Simulation summary

[r2SCAN] strontium iridium fluoride (SrIrF6) in P-1: formation enthalpy = -2.7 eV/atom
[r2SCAN+U] Ni5O8 in C2/m: ratio of bulk to shear moduli (K/G) = 2.18, longitudinal elastic wave velocity (vl) = 6.93 km/s, shear sound velocity = 3.70 km/s, mean acoustic wave velocity = 4.13 km/s, TD = 582 K, κph,min = 1.8 W/m·K